Calculated properties

When Sr3Tl2Ge in Cmcm is calculated with r2SCAN+rVV10, the density is 6.24 g/cc, the energy relative to the most stable decomposition products is 25 meV/atom, the cohesive energy (E_coh) is 3.01 eV atom⁻¹ and the density of states at the Fermi level is 0.31 per eV per atom.

Experimentally, TlSbTe2 (R-3m) has a density of 7.26 g/cm³. When TlSbTe2 in R-3m is calculated with r²SCAN, the density is 7.05 g/cc and the cohesive energy (E_coh) is 2.54 eV atom⁻¹.

We ran r²SCAN on Li2Tl2SiO4 in I-42m and found that its density is 5.93 g/cc, its energy relative to the most stable decomposition products is 101 meV/atom and its cohesive energy (E_coh) is 4.54 eV atom⁻¹.

We ran r²SCAN on MgMoAl2 in I4/mmm and found that its density is 4.63 g/cc, its cohesive energy (E_coh) is 3.83 eV atom⁻¹ and its density of states at the Fermi level is 0.047 per eV per atom.

We ran r2SCAN+rVV10 on NaZnScSe3 in Pnma and found that its density is 4.52 g/cc, its energy relative to the most stable decomposition products is 74 meV/atom and its cohesive energy (E_coh) is 3.95 eV atom⁻¹.

We ran r²SCAN on Hf3Pd4Bi4 in I-42m and found that its density is 11.29 g/cc, its energy relative to the most stable decomposition products is -8 meV/atom and its cohesive energy (E_coh) is 4.57 eV atom⁻¹.

We ran r²SCAN on Rb2ZrTe2Se in Cmc21 and found that its density is 4.00 g/cc, its energy relative to the most stable decomposition products is 20 meV/atom and its cohesive energy (E_coh) is 3.71 eV atom⁻¹.

When LiMgCdIn in F-43m is calculated with r²SCAN, the density is 5.30 g/cc, the energy relative to the most stable decomposition products is 55 meV/atom, the cohesive energy (E_coh) is 1.88 eV atom⁻¹ and the density of states at the Fermi level is 0.22 per eV per atom.

As measured, BiOF (P4/nmm) has a density of 9 g/cm³ (zavaritskite, synthetic). We ran r2SCAN+D4 on zavaritskite (BiOF) and found that its density is 9.40 g/cc and its energy relative to the most stable decomposition products is -28 meV/atom.

We ran r2SCAN+rVV10 on Hf2NCl2 in P-3m1 and found that its density is 8.49 g/cc, its energy relative to the most stable decomposition products is 68 meV/atom, its cohesive energy (E_coh) is 6.04 eV atom⁻¹ and its density of states at the Fermi level is 0.20 per eV per atom.

When BiSbCl2 in C2/m is calculated with r2SCAN+D4, the density is 5.33 g/cc and the energy relative to the most stable decomposition products is 39 meV/atom.

When LiSb in P4/mmm is calculated with r2SCAN+rVV10, the density is 5.01 g/cc, the cohesive energy (E_coh) is 2.66 eV atom⁻¹ and the density of states at the Fermi level is 0.281 per eV per atom.

We ran PBEsol on ScZr in P4/mmm and found that its density is 5.03 g/cc and its density of states at the Fermi level is 1.37 per eV per atom.

We ran r²SCAN on LiMnSb in F-43m and found that its density is 4.53 g/cc and its cohesive energy (E_coh) is 2.91 eV atom⁻¹.

We ran r²SCAN on LuIn3 in Pm-3m and found that its density is 9.09 g/cc, its energy relative to the most stable decomposition products is -66 meV/atom, its cohesive energy (E_coh) is 3.30 eV atom⁻¹ and its density of states at the Fermi level is 0.48 per eV per atom.

We ran r2SCAN+D4 on HgPtO2 in C2/m and found that its density is 12.01 g/cc and its energy relative to the most stable decomposition products is 150 meV/atom.

When Ca3Ag3TlP2 in P-62m is calculated with PBEsol, the density is 6.33 g/cc and the density of states at the Fermi level is 0.30 per eV per atom.

We ran r²SCAN on Cs2LiTlF6 in R-3m and found that its density is 5.62 g/cc, its energy relative to the most stable decomposition products is 16 meV/atom and its cohesive energy (E_coh) is 3.71 eV atom⁻¹.

When ZrV2H3 in R-3 is calculated with r²SCAN, the density is 5.79 g/cc, the energy relative to the most stable decomposition products is 60 meV/atom, the cohesive energy (E_coh) is 4.02 eV atom⁻¹ and the density of states at the Fermi level is 0.34 per eV per atom.

When Rb2SbCl2F3 in Cmc21 is calculated with r²SCAN, the density is 3.52 g/cc, the energy relative to the most stable decomposition products is 5 meV/atom and the cohesive energy (E_coh) is 3.54 eV atom⁻¹.

We ran r2SCAN+rVV10 on KPbHS2 in R3m and found that its density is 4.29 g/cc, its energy relative to the most stable decomposition products is 93 meV/atom and its cohesive energy (E_coh) is 3.23 eV atom⁻¹.

When HfAg in P4/nmm is calculated with r²SCAN, the density is 12.06 g/cc, the energy relative to the most stable decomposition products is 34 meV/atom, the cohesive energy (E_coh) is 4.69 eV atom⁻¹ and the density of states at the Fermi level is 0.36 per eV per atom.

We ran r²SCAN on ZnAl in R-3m and found that its density is 5.07 g/cc, its energy relative to the most stable decomposition products is 21 meV/atom, its cohesive energy (E_coh) is 2.51 eV atom⁻¹ and its density of states at the Fermi level is 0.32 per eV per atom.

We ran r2SCAN+rVV10 on LaGa2 in P6/mmm and found that its density is 6.52 g/cc, its energy relative to the most stable decomposition products is -72 meV/atom, its cohesive energy (E_coh) is 4.26 eV atom⁻¹ and its density of states at the Fermi level is 0.45 per eV per atom.